- Co₂Ni₃Si₁₀ (Immm, no. 71): r²SCAN mean atomic volume 12.7 Å^3/atom
- Ti2NbMoC4 (R-3m): HISS calculated bandgap energy 0.00 eV